LiSrYS3 (space group Pnma) by r²SCAN → G 33 GPa, Young's modulus 82 GPa
C49 TiSi2, (150)-oriented surface by r2SCAN+rVV10 → surface energy γ 1.99 J m-2
Ca3Al2O6 (space group I4/mmm, No. 139) by r²SCAN → high-frequency dielectric constant ε∞ (r2SCAN) 3.38
niggliite (PtSn), (11-20)-oriented surface by r²SCAN → WF 4.64 eV
SrZr4Se8 (space group R-3m, No. 166) by r2SCAN+rVV10 → ΔHf -1.70 eV atom⁻¹
Sr2La2O5 (space group C2/c, No. 15) by r²SCAN → magnetic moment 0.00 μ_B/atom
Ru5CuAl6 (space group Immm), (101) surface by RPBE → WF 4.18 eV
Ce5Sn3 (space group I4/mcm, No. 140), (101)-oriented surface by r2SCAN+rVV10 → surface energy γ 1.22 J m-2
Zr3O3N2 (space group Cmcm, No. 63), phosphorus interstitial by r2SCAN, against HSE06's band edges → position of the defect's donor level below E_CBM 1.70 eV, acceptor energy level EA measured from the top of the valence band 2.38 eV, depth of the deepest CTL from the closest band edge 1.87 eV
Ca2CrMoO6 (space group C2/m) by r2SCAN+U → magnetic moment 0.00 μ_B/atom
Fe3Co3Ge2 (space group Pmmm, No. 47), (001)-oriented surface by r²SCAN → WF 4.36 eV
AlTaO4 (space group P2/c, No. 13) by r²SCAN → G 112 GPa, Young's modulus 289 GPa
Li14MgAu (space group Amm2) by r2SCAN+rVV10 → elongation of the equilibrium morphology 1.01, particle flatness (Wulff model) 1.013, relative area of the most exposed facet family in the Wulff construction 22 %, mean specific surface energy of the Wulff polyhedron 0.58 J m-2, nanoparticle formation energy (size 5 nm) 0.008 eV atom⁻¹, particle sphericity from the Wulff construction 0.97
Zr48TiSi15 (space group P1, No. 1) by r²SCAN → K0 115 GPa
La3AlSe6 (space group Cmc2_1, No. 36) by r²SCAN → cell volume per atom 29.6 A^3/atom
Ca13Al14 (space group C2/m, No. 12) by r²SCAN → average formation energy E_f for a vacancy set 0.73 eV